DFT results

ordered In₀.₂₅Ga₀.₂₅Al₀.₅N in Pm, #6 by GGA-PBE -> highest zone-centre vibration of the computed cell 742.0 cm⁻¹, energy of mixing from InAlN2 and GaAlN2 in the Pmn21 structure 20.52 meV/atom
AlInPAs in Cm by GGA-PBEsol -> highest zone-centre vibration of the computed cell 414.0 cm⁻¹